Simulation summary

Calculations on Ba4SrIr [C2/m] with r2SCAN meta-GGA yield a volume of 52.1 Å³ per atom.